Simulation summary

| formula | space group | system | theory | remark | result |
|---|---|---|---|---|---|
| B2H6 adsorbed on the clean, buckled-dimer Ge(100)-p(2×2) surface | - | coverage 0.78 per nm², intact | RPBE-D3//r²SCAN+rVV10 | the same calculation in r2SCAN+rVV10 missed its lab check; at best metastable, as a reacted form is lower in r2SCAN+rVV10 | adsorbate binding energy E_b (more negative = stronger binding) -0.28 eV |
| rutile TiO2 | - | (101) film at -3% biaxial strain, space group P21/c, the ideal rutile cell's axes | DFT-LDA | the same calculation in PBEsol on the r2SCAN+rVV10 structure missed its lab check | optical relative permittivity parallel to a 7.71; high-frequency dielectric constant along b 7.55; ε^∞_cc 8.73 |
| TaC | Fm-3m | Ru on C's site, rich limits set by the pure elements or spontaneous vacancies, ignoring other compounds | r2SCAN meta-GGA | not checked against measurements | dissolution energy of Ru from bulk Ru (Ta-rich) 4.93 eV; dissolution energy of Ru from bulk Ru (C-rich) 5.56 eV |
| polar orthorhombic (Pca2_1) HfO2, Si on 6.25% of cation sites, dopants filling adjacent cation planes in turn, planes normal to the polar phase's c axis | - | stress-free, Hf30Si2O64 cell | r2SCAN meta-GGA | not checked against measurements | a 5.282 Å; b-axis lattice constant 5.015 Å; c-axis lattice parameter 5.045 Å |